Calculated properties

Crystal & Case & Theory & Remark & Result \\
\hline
gaseous BMeEt & name: ethyl(methyl)boron & binary-encounter-Bethe (BEB) theory on G0W0 levels//ωB97X-D3(BJ) & not checked against measurements & ⟨σ_ion v⟩ for Maxwellian electrons at kT_e = 2 eV 5e-16 m³/s; ⟨σ_ion v⟩ for Maxwellian electrons at kT_e = 3 eV 3e-15 m³/s; ⟨σ_ion v⟩ for Maxwellian electrons at kT_e = 5 eV 1.7e-14 m³/s; ⟨σ_ion v⟩ for Maxwellian electrons at kT_e = 10 eV 8.4e-14 m³/s \\
amorphous InGaZnO_x (In/Ga/Zn molar ratio 5/1/6) & O atom (bonded to 1 In and 3 Zn; 3.81 Å from the defect) at interstitial H (charge +1; as a hydroxyl; nearest metals Zn at 2.4 Å, Zn at 2.4 Å, In at 2.6 Å, Ga at 2.7 Å and In at 2.9 Å) & r2SCAN & not checked against measurements; a learned potential made the glass; without the cell's charged background, about 0.2 eV higher per unit of positive charge; with the core hole its sign may differ & initial-state O 1s core-level binding energy shift relative to the O average in the defect-free film 0.24 eV; initial-state O 1s core-level shift (CLS) from the same atom's binding energy in the pristine structure 0.11 eV \\
gaseous Hf(NHSiH2NHSiH2(cyclo[CHCHCHCHCH]))CpCl2 & - & ωB97X-D3(BJ) & - & dipole moment 2.97 D \\
hydroxylated monoclinic HfO2(-111), with 2.3 terminal OH and 2.3 bridging OH per nm² & reaction O-H* + Si3H8 → O-SiH2(SiH3)* + SiH4 (first ligand exchange), 1.31 nm² cell & r2SCAN+rVV10 & - & vacuum-referenced highest occupied level of the unreacted slab -7.02 eV; pre-reaction slab LUMO (vs. vacuum) -2.18 eV; Δμ_z per cell at the TS relative to the surface before reaction (z along the outward normal) -0.24 e Å; q_Hirshfeld(reacting O) at the TS -0.25 e \\